DFT results

HSE06 on r2SCAN geometries run on InGaZnO4 quenched into the amorphous state at 3 K ps⁻¹, O atom (bonded to 1 In and 2 Ga; to 1 In, 2 Ga and 1 Zn without the defect; 3.01 Å from the defect) at an O vacancy (charge 0; the missing O was bonded to 1 In, 1 Ga and 2 Zn; nearest metals In at 1.5 Å, Ga at 1.8 Å, Zn at 2.2 Å, Zn at 2.7 Å and Ga at 3.5 Å) (remark: such values missed their lab check; a learned potential made the glass; includes a lasting rearrangement of the glass) finished: ¹⁷O quadrupole coupling C_Q (eQV_zz/h) = -3.22 MHz
HSE06-D3(BJ)//r2SCAN+rVV10 run on amorphous SiO2 surface bearing 4.1 OH groups per nm², reaction O-[C4H12NSi]* + Hf(OtBu)4 → O-Hf(OtBu)3* + [C4H12NSi]OtBu (Hf(OtBu)4 = tetrakis(tert-butoxo)hafnium) at a full inhibitor layer of bis(dimethylamino)dimethylsilane (bound by SiMe2(NMe2)2 + H* → SiC4H12N* + C2H7N; 2.1 per nm²), less one molecule per cell,, 1.45 nm² cell (remark: not checked against measurements; from a constrained structure, not a true saddle; one patch of a glass that a learned potential made; the reference layer relaxed to a lower form; the slab has a lower form) finished: transition-state energy referenced to the reactants at infinite separation = 0.98 eV